| formula | system | theory | remark | decadic logarithm of the 200 °C rate coefficient in s⁻¹ | decadic logarithm of the 300 °C rate coefficient in s⁻¹ | decadic logarithm of the 400 °C rate coefficient in s⁻¹ |
|---|---|---|---|---|---|---|
| diffusion of subsurface C toward the Mo(111) surface | 1.9 C atoms/nm², from the lowest-energy site at a depth of 2.15–4.3 Å to the lowest-energy site within 2.15 Å below the surface | BEEF-vdW + harmonic transition-state theory on rescaled rev-vdW-DF2 geometries and vibrations | the same calculation in rev-vdW-DF2 missed its lab check | -3.7 | -0.8 | 1.3 |